At the r²SCAN+D3(BJ)-ATM level, a neutral cadmium monovacancy (site 5 of 5) in Cd5 Mg1 Se2 Te4 (space group P3m1, no. 156) (36-atom supercell) (remark: doubtful: the moment doesn't fit the electron count, so bands are partly filled on this k-mesh) shows a net magnetic moment of the simulation cell (spin only) of 1.175 μB and a largest atomic spin magnetic moment of 0.205 μB.
According to r2SCAN meta-GGA, a neutral aluminum antisite on the rhodium site (site 3 of 5) in intermetallic Rh$_{14}$CuAl (space group P4/mmm, no. 123) (32-atom supercell) has a mean outward relaxation of the nearest neighbours around the defect of -0.003 Å and a largest displacement magnitude among host-lattice atoms of 0.085 Å.
According to SevenNet-0 (machine-learned potential), intermetallic MnFe$_{6}$PtNi$_{2}$ (space group P4mm, no. 99) has a B$_{0}$ of 163 GPa.
At the r2SCAN meta-GGA level, a neutral phosphorus monovacancy (site 2 of 2) in F2 Mg1 Mn2 O8 P2 (space group P1, no. 1) (30-atom supercell) (remark: doubtful: the cell isn't fully relaxed) shows a net magnetic moment of the simulation cell (spin only) of 13 μB and a largest atomic spin magnetic moment of 3.457 μB.
According to DFT-LDA, a two-dimensional structure of ordered InTe$_{0.25}$Se$_{0.375}$S$_{0.375}$ has a theoretical widest gap in the density of states around E$_{F}$ of 1.165 eV and a theoretical occupied-unoccupied gap of 1.165 eV.
According to r²SCAN+D3(BJ)-ATM, Ag1 Bi2 Sb1 Te4 (space group I4/mmm, no. 139) has a ΔE$_{f}$ of -0.07 eV atom⁻¹.
At the LAK level, a (110)-oriented H1 Mg1 N1 surface (space group Ama2, no. 40) (film 8.8 angstroms in thickness) shows an EA of 2.30 eV.
At the vdW-DF-cx level, O substituting for F in RbAgPtF6 (space group P312) (16.7% O) shows a net magnetic moment of the simulation cell (spin only) of 1 μB and a largest atomic spin magnetic moment of 0.362 μB.
At the MS-PBEl level, the (10-11) surface of Pt2Ag3 (space group R-3m) (7.2 Å film) shows a theoretical E$_{g}$ of 0.00 eV.
At the DFT (PBEsol) level, the (001) surface of Cu4MnSe4 (space group I-42m) (22.2 Å film) shows an electronic DOS in a window of about ±0.2 eV centered on the Fermi energy of 0.382 states/eV per atom, a spin polarization around the Fermi energy of 93.58 % and a largest atomic spin magnetic moment of 3.213 μB.
At the DFT (PBEsol) level, the lead oxide PbO (space group I4/m, no. 87) shows a theoretical widest gap in the density of states around E$_{F}$ of 1.151 eV and a theoretical occupied-unoccupied gap of 1.151 eV. As measured, PbO (phase not stated) has a band gap of 2.8 eV.
At the SG4 level, Sb1 Sc2 Se1 (space group Pnma, no. 62) shows an electronic DOS in a window of about ±0.4 eV centered on the Fermi energy of 0.509 states/eV per atom.
At the HSE06 hybrid DFT level, the zirconium aluminum arsenide Zr$_{4}$AlAs (space group P4/mcc, no. 124) (remark: doubtful: it includes the strain energy of another functional's geometry) shows a ΔE$_{f}$ of -0.75 eV atom⁻¹.
At the PET-MAD-S 1.6 (machine-learned potential) level, a (001)-oriented Ca2 F1 N1 surface (space group Fd-3m, no. 227) (film 12.3 angstroms in thickness) shows a surface energy σ of 0.70 J/m^2.
At the r²SCAN+rVV10 level, boron replacing silicon (next to 1 Ge, 2 Si and 1 Sn) in ordered Si$_{0.5}$Ge$_{0.375}$Sn$_{0.125}$ (space group Cmm2, no. 35) (substituted fraction x = 1/16) (remark: doubtful: it includes the strain energy of another functional's geometry) shows a substitution energy of 0.67 eV.
At the HSE06 hybrid DFT level, a (100)-oriented intermetallic YPtAg$_{2}$ surface (space group I4/mmm, no. 139) (film 8.0 angstroms in thickness) (remark: doubtful: it includes the strain energy of another functional's geometry) shows a surface energy σ of 1.39 J/m^2.
According to optB86b-vdW, RhPt2Al3 (space group P4/mmm) (remark: doubtful: it includes the strain energy of another functional's geometry) has a ΔE$_{f}$ of -0.96 eV atom⁻¹.
At the DFT (PBEsol) level, the (11-20) surface of Mo2Ru3Ni (space group P3m1) (8.1 Å film) shows an electronic DOS in a window of about ±0.2 eV centered on the Fermi energy of 1.189 states/eV per atom.
According to HSE06 hybrid DFT, a (100)-oriented Ag1 Br4 Cl1 Pb2 surface (space group C2/m, no. 12) (film 17.8 angstroms in thickness) has a theoretical E$_{g}$ of 3.02 eV.
At the HSE06 hybrid DFT level, bismuth replacing tellurium in a sheet of O7 Se1 Te2 (substituted fraction x = 1/8) shows a VBM depth below vacuum of 8.90 eV.
According to rVV10, a sheet of NiTeS (space group P3m1) (4 layers) (remark: doubtful) has a work function of 4.63 eV.
At the DFT (PBEsol) level, Te substituting for P (site 2 of 3) in La2Pd3AuP4 (space group C222) (1 in 12) shows an electronic DOS in a window of about ±0.4 eV centered on the Fermi energy of 0.371 states/eV per atom.
At the optB88-vdW level, Si substituting for Ge in TiRuGe (space group Pnma) (1 in 8) shows an electronic DOS in a window of about ±0.4 eV centered on the Fermi energy of 0.591 states/eV per atom.
At the r2SCAN meta-GGA level, PtAu3B4 (space group C222) shows an average distance from Au to its 4 nearest neighbors of 2.260 Å.
At the LDA (VWN) level, intermetallic Fe$_{4}$RhPt (space group F-43m, no. 216) shows an electronic DOS in a window of about ±0.4 eV centered on the Fermi energy of 1.188 states/eV per atom, a spin polarization around the Fermi energy of 23.79 % and a largest atomic spin magnetic moment of 2.273 μB.
According to HSE06 hybrid DFT, Ge2 Nb2 Si4 Ta1 (space group P1, no. 1) has a theoretical E$_{g}$ of 0.00 eV.
At the DFT (PBEsol) level, lead replacing arsenic in gold bismuth arsenide AuBi$_{2}$As (space group R3m, no. 160) (substituted fraction x = 1/7) shows an electronic DOS in a window of about ±0.4 eV centered on the Fermi energy of 0.445 states/eV per atom.
At the DFT (PBEsol) level, a slab cut parallel to the (0001) plane of intermetallic NbRu$_{3}$ (~9 Å thick, outermost Ru replaced by Pt) (remark: doubtful) shows an electronic DOS in a window of about ±0.2 eV centered on the Fermi energy of 0.729 states/eV per atom.
At the DFT-LDA level, a two-dimensional structure of I2 Nb1 Se2 (space group C2/m, no. 12) (2L) shows a theoretical E$_{g}$ of 1.02 eV.
At the HSE06 hybrid DFT level, the (11-20) surface plane of lanthanum yttrium selenide LaY$_{4}$Se$_{5}$ (space group R-3m, no. 166) (film 6.1 angstroms in thickness) shows an electronic DOS in a window of about ±0.2 eV centered on the Fermi energy of 0.497 states/eV per atom.
At the r²SCAN+rVV10 level, chlorine replacing selenium (site 2 of 3) in lanthanum manganese gallium selenide La$_{3}$MnGaSe$_{7}$ (space group P6$_{3}$, no. 173) (substituted fraction x = 1/28) (remark: not the ground state) shows a net magnetic moment of the simulation cell (spin only) of 19 μB and a largest atomic spin magnetic moment of 4.434 μB.
According to HSEsol, a (110)-oriented intermetallic VRh$_{8}$ surface (space group I4/mmm, no. 139) (film 11.3 angstroms in thickness) (remark: doubtful: it includes the strain energy of another functional's geometry) has a surface energy σ of 2.74 J/m^2.